optB86b-vdW gives an anti-aligned CdCl₂-on-GaSe bilayer in the AbbA BaC registry (sites lettered from the bottom, anions in capitals, strained to a common lattice) (remark: not checked against measurements) a computed band gap Eg of 1.65 eV. harmonic transition-state theory on optB88-vdW//rev-vdW-DF2 gives the reaction Al(CH3)(Cp)* → Al(Cp)* + CH3* on Al/Rh-terminated RhAl(110) (remark: the same calculation in rev-vdW-DF2 missed its lab check on barriers; an adsorbate's ring lies on the surface, and has nearly left its metal) a 200 °C forward rate constant, log10(k/s⁻¹) of 3.2, a 300 °C forward rate constant, log10(k/s⁻¹) of 5.1 and a 400 °C forward rate constant, log10(k/s⁻¹) of 6.4. r²SCAN predicts that a Zn atom (bonded to 3 O; to 4 O without the defect; 2.35 Å from the defect) at an O vacancy (charge +2; the missing O was bonded to 1 In and 3 Zn; nearest metals Zn at 2.3 Å, Zn at 2.3 Å, Zn at 2.5 Å, In at 2.5 Å and Zn at 3.1 Å) in indium zinc oxide (amorphous, 1 In per 3 Zn) (remark: not checked against measurements; a learned potential made the glass; includes a lasting rearrangement of the glass; without the cell's charged background, about 0.2 eV higher per unit of positive charge; with the core hole its sign may differ) has an initial-state ΔBE(Zn 1s) vs. the Zn mean in the defect-free film of 0.68 eV and an initial-state Zn 1s core-level binding energy shift relative to the same atom in the defect-free structure of 0.70 eV. PBEsol on HSE06 geometries predicts that a Si dangling bond (backed by two Si and one O) (charge -1; 0.6 Å into the Si from the interface; nearest its centre are Si at 0.0 Å, O at 1.8 Å and Si at 2.3 Å) in a stack of Al₂O₃ on (001) silicon (remark: atoms' shifts narrowly missed their lab check; one small model of the interface) has a mean initial-state Si 2p core-level shift (CLS) in binding energy due to the defect for 2 atoms at 3.9 Å from its centre of -0.10 eV and an initial-state O 1s XPS shift produced by the defect at a single atomic site 3.9 Å from its center of -0.28 eV. r2SCAN+rVV10 predicts that the band of the O-H stretch of OH bonded to Hf (one mode per cell) at the reacting site before the step O-H* + ZrCl4 → O-ZrCl3* + HCl on hydroxylated monoclinic HfO₂(1̄11) with terminal and bridging OH densities of 2.3 and 2.3 nm⁻² respectively (1.3 nm² cell) (remark: not checked against measurements) has an IIR per cell (E ⊥ surface) of 12 km/mol. r²SCAN gives an O atom (bonded to 3 In; 3.75 Å from the defect) at interstitial H (charge -1; as a hydroxyl; nearest metals Zn at 2.2 Å, In at 2.4 Å, In at 2.5 Å, In at 2.7 Å and In at 3.1 Å) in amorphous In-Zn oxide (In:Zn = 5:1) (remark: not checked against measurements; a learned potential made the glass; the structure isn't a minimum in HSE06; it may ionize in a larger cell; metals trap two of the electrons, and in HSE06 such forms are almost never as stable as charge +1; includes a lasting rearrangement of the glass; without the cell's charged background, about 0.2 eV higher per unit of positive charge; with the core hole its sign may differ) an initial-state ΔBE(O 1s) vs. the O mean in the defect-free film of -0.32 eV and an initial-state O 1s core-level binding energy shift relative to the same atom in the defect-free structure of 0.19 eV. RPBE predicts that an O vacancy near the interface of SiO₂ deposited on the polar faces of GaN (3.0 Å into the amorphous SiO2 from interface 1, the Ga face, (0001), of GaN against SiO2, total charge 0, reaction: among the atoms of Si-Si + a free H atom, a step that breaks Ga-O and forms Si-H) (remark: one path at one site in one model; the start was held apart, and is no minimum; not checked against measurements) has an EIS relative to neutral site + free H atom of -0.81 eV. HSE06 on r2SCAN+rVV10 geometries gives N on the O sublattice at the 180° domain boundary on (010) in polar orthorhombic ZrO₂ (Pca2_1, No. 29) (with the tetragonal pattern kept and the polar layers in register, charge -1, defect at (0.25, 0.75, 0.25) of the non-polar parent's cell, 3-fold O site, one defect per 54 Å² of wall, wall moving with oxygen staying in its cation tetrahedron) (remark: not checked against measurements) a barrier to domain-wall motion in the defect-free reference, same wall area of 0.041 eV. RPBE//r2SCAN+rVV10 predicts that the reaction Al(CH3)2* → AlCH3* + CH3* (decomposition of an adsorbed fragment; the group's CH3 moves to a surface Ga atom that is bonded to its site, and its Al atom bonds to a surface As atom that is two bonds from its site) at two bonded surface atoms (Ga-CH3 and As-Al(CH3)2) on otherwise unpassivated GaAs(110) surface (1.35 nm² cell) (remark: not checked against measurements; the initial surface has a lower form; the surface rearranged as it relaxed) has a reaction energy (ΔE_rxn) of 0.23 eV and a reaction energy to the product at the most stable site found of 0.19 eV. G0W0@ωB97X-D3(BJ)//ωB97X-D3(BJ) gives gaseous BCl2(acac) (name: (acetylacetonato)dichloroborane) (remark: not checked against measurements) a binding energy of occupied level 22, counted from the highest, with levels of like energy grouped of 26.3 eV, a binding energy of occupied level 23, counted from the highest, with levels of like energy grouped of 33.0 eV and a binding energy of occupied level 24, counted from the highest, with levels of like energy grouped of 34.0 eV. r2SCAN+rVV10//rev-vdW-DF2 predicts that the transfer of one hydrogen atom from CH₃OH* to the surface, leaving CH₂OH*, on Ir(111) initially covered with 1.9 EtCp groups/nm² (1.61 nm² cell) (remark: the same calculation in rev-vdW-DF2 missed its lab check on clean surfaces' barriers) has an energy barrier for the surface reaction from the adsorbed initial state of 0.68 eV and a transition-state energy relative to the separately adsorbed products of 0.80 eV. LAK on r2SCAN geometries gives a Zn atom (bonded to 3 O; 2.12 Å from the defect) at an O vacancy holding one H (charge +1; as H on metal; the missing O was bonded to 4 Zn; nearest metals Zn at 1.7 Å, Zn at 1.9 Å, Zn at 2.1 Å, Zn at 2.4 Å and Zn at 3.4 Å) in gallium zinc oxide (amorphous, 1 Ga per 2 Zn) (remark: such values missed their lab check; a learned potential made the glass) a ⁶⁷Zn NMR quadrupolar coupling parameter C_Q of 46.6 MHz. HSE06 predicts that Pd at the Dy position in bixbyite dysprosium oxide (on the 8a site with 6 O neighbours at a mean 2.28 Å, with the pure elements as reservoirs) (remark: a hybrid suits this metal reservoir poorly; the guest's 4f shell is frozen; not checked against measurements) has an E_f(q = -2, EF = E_VBM) of 15.48 eV and an E_f(q = -3, EF = E_VBM) of 19.79 eV. ωB97M-V//r2SCAN+rVV10 predicts that the reaction OH* + tBuOH → OtBu* + H2O (surface group's replacement) on hydroxylated hexagonal-phase La₂O₃ (0001) (OH coverage = 10.0 nm⁻²) (1.20 nm² cell) (remark: not checked against measurements; no saddle was found; the barrier may be largely the molecule's release from another site; the product isn't quite the equation's) has a transition-state energy relative to the adsorbed state of 1.07 eV. HSE06-D3(BJ) on r2SCAN+rVV10 geometries gives one Ne atom on a free-standing trigonal prismatic (1H) MoSe₂ monolayer with one top-plane Se atom removed (remark: r2SCAN+rVV10 missed its lab check on the few such cases measured; new bonds form within the sheet) an energy at the minimum within the aperture relative to the separated gas and sheet of 1.84 eV. r²SCAN predicts that an O atom (bonded to 3 In and 1 Zn; 3.81 Å from the defect) at interstitial H (charge -1; as a hydroxyl; nearest metals In at 2.4 Å, In at 2.7 Å, In at 2.7 Å, In at 3.3 Å and In at 3.4 Å) in amorphous In-Zn oxide (In:Zn = 2:1) (remark: not checked against measurements; a learned potential made the glass; it may ionize in a larger cell; metals trap two of the electrons, and in HSE06 such forms are almost never as stable as charge +1; without the cell's charged background, about 0.2 eV higher per unit of positive charge; with the core hole its sign may differ) has an initial-state ΔBE(O 1s) vs. the O mean in the defect-free film of 0.32 eV and an initial-state O 1s core-level binding energy shift relative to the same atom in the defect-free structure of -0.12 eV. HSE06 gives P at the F position in α-calcium fluoride a P off-site displacement, q = +1 of 2.47 angstrom. HSE06 predicts that a vacancy–Ga defect pair (V_O–Ga_Zr) in baddeleyite (zirconia) (charge -2, spin 1/2, on the O site with 3 Zr at a mean 2.09 Å, about C1 symmetry, nucleus: Zr with 7 O at 2.04 to 2.27 Å, 3.46 Å from the atom with the most spin) (remark: hardly checked against measurements for such a metal; much of the isotropic part may be the PAW potential's error; the isotropic part is numerically unsure by about 3 MHz; the orbital term is left out, and may be large; the isotropic part lacks core polarization) has a ⁹¹Zr Fermi contact term A_iso of -10.4 MHz. HISS gives O interstitial near the amorphous HfO₂/amorphous In₂O₃ interface (3.1 Å into the amorphous HfO2 from interface 1, bonded to 3 Hf at charge 0, bonded to 3 Hf at charge -2, Fermi level at the VBM of amorphous In2O3, against O2 molecules) (remark: one site in one model; includes a wider rearrangement of the stack; the defect moves or rebonds away from this site; not converged with the cell's size; not checked against measurements) a defect formation energy E_f for q = 0 of -0.52 eV. PBEsol predicts that a single Co adatom on Rh(111) with a quarter monolayer of Cl (remark: the same calculation in r2SCAN+rVV10 missed its lab check on metal adatoms; the added element's arrangement is assumed; one such structure, met by chance) has an adsorption energy from the free atom, once it has entered or rearranged the surface of -4.564 eV. r²SCAN predicts that a S–B defect pair (S_N–B_Al) in w-aluminum nitride (charge -1, atom: B with 3 N at 1.68 to 1.69 Å and 2 Al at 2.19 to 2.20 Å, part of the defect) has a ground-state Bader charge of B of 0.76 e. r2SCAN-D4/SMD//B3LYP-D4 gives the aqueous-phase reaction Si(OH)₃-Si(SiH₃)(GeH₃)₂ + OH⁻ (Si–Si cleavage, SiGe cluster model) (3 further explicit waters, etchant at 1 mol/L, associative path) (remark: this method missed its lab check) a reactant-complex free energy at 25 °C, referenced to the free reactants of -25.8 kJ mol⁻¹, a ΔG_TS1 referenced to the separate reactants (Si–O bond making and H transfer, T = 25 °C) of 31.3 kJ mol⁻¹, a Gibbs free energy of the first intermediate (adduct) relative to the separated reactants at 25 °C of 9.7 kJ mol⁻¹, a relative Gibbs energy ΔG of INT2 (bond cleaved, incoming group bound to the central atom, 25 °C, separated reactants as zero) of -53.1 kJ mol⁻¹, a TS3 free energy referenced to the free reactants (H transfer, 25 °C) of -41.7 kJ mol⁻¹ and a relative Gibbs energy of the post-reaction complex (25 °C, separated reactants as zero) of -102.6 kJ mol⁻¹. r2SCAN+rVV10 predicts that a C atom (in C9H24N3Zr; bonded to 2 H, N and C; one of 3 alike) of the adsorbed product of the step O-H* + Zr(NEtMe)4 → O-Zr(NEtMe)3* + HNEtMe on hydroxyl-covered (0001) face of alpha-Al₂O₃ bearing 15.3 bridged OH groups per square nanometre (coverage 0.73 per nm²) (remark: the product may have lower forms) has a shortest C-H bond distance of 1.09 angstrom, a longest C–H bond of 1.10 angstrom, an interatomic distance between bonded C and N atoms of 1.46 angstrom, a d(C–C) of 1.53 angstrom and a perpendicular height above the outermost heavy atom of the adsorbate-free substrate of 3.6 angstrom. r2SCAN molecular dynamics gives the recoil ejection of F from the surface of HF-modified H:Si(100)-(2×1) (2.5 added HF/nm², originally one H per dimer atom) (kick along the outward normal to the F atom, which has 1 F-Si bond to the surface and is outermost, 1.18 nm² cell at 0 K, one trajectory after a recoil of 5.077 eV, the departing fragment being the kicked atoms with any ligands that hung on them, less any that have broken away) (remark: may be off, as the trajectory didn't conserve energy well) an upward displacement of the departing fragment at t = 7.81 fs of 0.53 angstrom, an upward displacement of the departing fragment at t = 16.73 fs of 1.01 angstrom, an upward displacement of the departing fragment at t = 51.23 fs of 1.52 angstrom, an upward displacement of the departing fragment at t = 67.73 fs of 2.00 angstrom, an upward displacement of the departing fragment at t = 148.73 fs of 2.51 angstrom and an upward displacement of the departing fragment at t = 282.23 fs of 3.01 angstrom.